Calculated properties

## Ag₄Mg₁₄InSbTe₂₀ (I-4)
r2SCAN+rVV10 results
density: 4.44 g/cm3
decomposition energy ΔEd (compound minus competing phases): 55 meV atom⁻¹
cohesive energy: 3.06 eV/atom

## Cr₂RhO₆ (Cmmm)
SCAN results
density: 5.74 g/cm3
DOS(EF): 0.21 per eV per atom